Simulation summary

crystal; system; theory; remark; thermodynamic energy threshold E_thr at 0 K [eV]
gas-phase ion-pair formation e⁻ + RuCp2 → RuCp⁺ + Cp⁻ + e⁻; -; CCSD(T)//ωB97X-D3(BJ); not checked against measurements; 10.11
gas-phase dissociative ionization e⁻ + MoF5(hmds) → MoF4(hmds) + F⁺ + 2 e⁻; hmds: bis(trimethylsilyl)amido; PBE0-D3(BJ)//ωB97X-D3(BJ); not checked against measurements; 20.66